SiH₂I* → SiH₂* + I* step on the Ni-terminated δ-Ni₂Si(100) slab (axes b < a < c) | rev-vdW-DF2 (remark: this method missed its lab check; a pose with a barely broken bond is lower) | activation energy from the adsorbed reactant 0.41 eV
Mo(NH₂)Cl₄* decomposition to Mo(NH)Cl₄* + H* over Mo/N-terminated β-Mo₂N(001) | r²SCAN+rVV10//rev-vdW-DF2 (remark: the same calculation in rev-vdW-DF2 missed its lab check; may include the slab's own magnetism) | activation energy from the adsorbed reactant 1.63 eV
reaction W((CH3)3CN)2(N(CH3)2)2* → W((CH3)3CN)2(N(CH3)2)* + N(CH3)2* on W(110) | r²SCAN+rVV10//rev-vdW-DF2 (remark: the same calculation in rev-vdW-DF2 missed its lab check) | activation energy from the adsorbed reactant 0.18 eV | apparent activation energy relative to the gas-phase reactant -5.01 eV
reaction Ti(CH3CH(CH3)O)* → Ti(CH3C(CH3)O)* + H* on Si-terminated C49-TiSi2(021) (axes a < c < b) | rev-vdW-DF2 (remark: this method missed its lab check; the barrier may be too low, as DFT didn't follow the whole path) | activation energy from the adsorbed reactant 0.94 eV